First-principles data

orthorhombic Ti3AlC (Cmcm, No. 63), silicon incorporated on the carbon sublattice (Si_C), sublattice concentration 1/6 by HSEsol -> density of states within about 0.4 eV of the Fermi level 0.459 states/eV per atom
monoclinic Sn5BiSe6 (C2/m, No. 12) by r²SCAN -> density of states within about 0.4 eV of the Fermi level 0.320 states/eV per atom
orthorhombic WP, boron incorporated on the phosphorus sublattice (B_P), sublattice concentration 1/16 by r2SCAN+D3(BJ) -> density of states within about 0.4 eV of the Fermi level 0.399 states/eV per atom
triclinic Ti6Cr2C3N5 (P1, No. 1), neutral carbon vacancy (V_C) (site 1 of 3), 32 atoms/cell by GGA-PBEsol -> density of states within about 0.4 eV of the Fermi level 0.410 states/eV per atom, spin polarisation near the Fermi level 0.76 %, net spin moment of the cell 6.695 μB, largest spin moment on one atom 1.796 μB
tetragonal MgAg2Sn (P4/mmm, No. 123) by HSE -> density of states within about 0.4 eV of the Fermi level 0.254 states/eV per atom
hexagonal Mg14NbCu (P-6m2, No. 187), neutral magnesium vacancy (V_Mg) (next to 2 Cu and 10 Mg), 48 atoms/cell by GGA-PBEsol -> density of states within about 0.4 eV of the Fermi level 0.447 states/eV per atom
trigonal Sn7Ge6Si3 (P3m1, No. 156) by GGA-PBEsol -> density of states within about 0.4 eV of the Fermi level 0.173 states/eV per atom
tetragonal Ba2Ag6As5 (I4/mmm, No. 139), neutral arsenic vacancy (V_As) (site 1 of 3), 26 atoms/cell by GGA-PBEsol -> density of states within about 0.4 eV of the Fermi level 0.308 states/eV per atom
Ir2CoNiAl4 (P4/mmm), Au substituting for Ni, 1 in 4 by LDA -> density of states within about 0.4 eV of the Fermi level 0.448 states/eV per atom, net spin moment of the cell 0.005 μB, largest spin moment on one atom 0.002 μB
orthorhombic Co3Pt5 (Cmmm, No. 65), neutral cobalt vacancy (V_Co) (next to 4 Co and 8 Pt), 32 atoms/cell by r²SCAN -> density of states within about 0.4 eV of the Fermi level 0.781 states/eV per atom, spin polarisation near the Fermi level -36.31 %, net spin moment of the cell 30.78 μB, largest spin moment on one atom 2.267 μB
Mo2Re2S5Te3 (Pm), As substituting for S (site 4 of 5), 1 in 10 by LDA -> density of states within about 0.4 eV of the Fermi level 0.399 states/eV per atom
hexagonal Th5Pb4 (P6_3/mcm, No. 193), arsenic incorporated on the lead sublattice (As_Pb) (9-fold site), sublattice concentration 1/16 by r²SCAN -> density of states within about 0.4 eV of the Fermi level 0.751 states/eV per atom